First-principles data

Task: estimate the optB86b-vdW on r2SCAN geometries result for Pd on Sc's site in ScAl [Pm-3m] (remark: not checked against measurements; may not be converged with the cell's size).
Answer: solution energy of Pd relative to bulk Pd and bulk Sc -0.44 eV

Q: What does PBE0-D3(BJ)//ωB97X-D3(BJ) give for the gas-phase dissociative electron attachment e⁻ + NbCl5(NCMe) → NbCl4(NCMe) + Cl⁻ (NCMe: acetonitrile) (remark: not checked against measurements)?
A: The minimum energy thermochemically required for the reaction at 0 K is -0.68 eV.

Q: What does r2SCAN give for one impact of a neutral 25 eV Ne atom on clean Si(100)-p(2×2) asymmetric-dimer surface after addition of 13.5 F/nm² (normally incident, aim offset 0.1 Å from the highest Si atom, line passing F (0.8 Å above the top) at 1.30 Å and F (0.6 Å above the top) at 1.50 Å, slab 0 K, at peak projectile force) (remark: not checked against measurements; one trajectory, not a mean)?
A: The system potential energy measured from that of the unperturbed target and the free projectile is 15.31 eV.

Q: What does r2SCAN with semicore states give for an In atom (bonded to 6 O at 2.13 to 2.29 Å) in amorphous In-Zn mixed oxide with a molar In-to-Zn ratio of 1:1 (quenched, defect-free, sample ID 5) (remark: such values missed their lab check, which had only other elements; a learned potential made the glass; the sign means little, as η is near 1)?
A: The ¹¹⁵In NQCC (C_Q) is -192 MHz.

Q: What does harmonic transition-state theory on RPBE//rev-vdW-DF2 give for the reaction Ni(dmap)2* → Ni(CH3N(CH3)CH2C(CH3)O)(dmap)* + H* on Al/Ni-terminated NiAl(110) precovered with 12.2 Al per nm² (1.64 nm² cell, dmap: 1-dimethylamino-2-propoxide) (remark: only an estimate, as no saddle converged; may be too fast, as any rise to the separated fragments isn't counted; further bonds break past the saddle)?
A: The 200 °C forward rate constant, log10(k/s⁻¹) is 1.7, the 300 °C forward rate constant, log10(k/s⁻¹) is 3.9, the 400 °C forward rate constant, log10(k/s⁻¹) is 5.5 and the log10 γ at 300 °C, γ = reaction probability per gas-surface collision is -9.8.

Q: What does PBEsol give for Sn substituting for Ir at the Σ3 (111)[1-10] symmetric tilt grain boundary in CsCl-type IrAl (one solute atom per 0.62 nm²) (remark: not checked against measurements)?
A: The E_seg at the most stable segregation site, relative to a substitutional site in bulk IrAl (negative if bound) is -2.90 eV.

Task: estimate the LAK on r2SCAN geometries result for an In atom (bonded to 5 O; to 4 O without the defect; 2.82 Å from the defect) at two interstitial H from a split H2 (charge 0; as one H on metal and a hydroxyl; the metals nearest to either H are Zn at 1.6 Å, Zn at 1.7 Å, Zn at 2.5 Å, Zn at 2.5 Å and In at 2.7 Å) in amorphous In-Zn mixed oxide with a molar In-to-Zn ratio of 1:3 (remark: such values missed their lab check, which had only other elements; a learned potential made the glass; includes a lasting rearrangement of the glass).
Answer: ¹¹⁵In NQCC (C_Q) -141 MHz

Task: estimate the LAK on r2SCAN geometries result for bulk AlAs (F-43m) in which 3.12% of the aluminum sites are occupied by cadmium (impurity density 6.8×10²⁰ cm⁻³) (periodically repeated neutral dopants, lattice constants fixed at the undoped r2SCAN values, no SOC) (remark: not checked against measurements).
Answer: ΔE on doping of the lowest split VBM level -0.390 eV, lowest-sublevel spectral weight of the split valence band edge E_v 19 %, E_v(doped) − E_v(undoped) for the second-lowest sublevel of the split edge 0.163 eV and Bloch spectral weight of the second level of the split VBM in order of increasing energy 79 %

Task: estimate the r2SCAN result for the H interstitial near the interfaces of a HfO₂/SiO₂/Si(001) gate stack (SiO₂ on the top face of Si(001), in the amorphous SiO₂ 1.3 Å from interface 1, 1-fold Si-coordinated at charge +1, 1-fold at charge -1) (remark: one site in one model; shallow levels aren't counted; its rebonding leaves an atom further out short of a bond).
Answer: most stable defect charge state with the Fermi energy at the top of the silicon valence band 1 e and equilibrium charge state at E_F = E_C in Si -1 e

Task: estimate the r2SCAN on HSE06 geometries result for a Re substitutional on Ti (Re_{Ti}) in rutile (TiO₂) (charge 0, spin 3/2, about D2h symmetry, nucleus: O with 3 Ti at 1.94 to 1.99 Å, 5.45 Å from the atom with the most spin, mean of 4 alike).
Answer: eQV_zz/h at the ¹⁷O nucleus 1.30 MHz and net spin within the atom's Voronoi cell 0.000 electrons

Q: What does HISS give for N on O's site next to interstitial F in α-quartz SiO2 [P3221] (net spin 1 μB at charge +1 and 0 μB at charge 0) (remark: such barriers missed their lab check, and real ones can be far lower)?
A: The classical barrier to hole trapping by the defect in charge state 0, from configuration-coordinate curves is 0.10 eV and the hole capture barrier from Marcus theory (initial charge state 0) is 0.07 eV.

Q: What does ωB97M-V//r2SCAN+rVV10 give for the reaction Al* + 3 F* + Ga(NMe2)3(g) → Al vacancy + AlF2(NMe2)(g) + GaF(NMe2)2(g) at a top Al atom (originally bonded to 6 F) on six-coordinate site of α-AlF₃(011̄2) (1.92 nm^2 surface supercell) (remark: r2SCAN+rVV10 missed its lab check on which materials etch)?
A: The overall reaction energy, normalized per atom removed is 5.69 eV.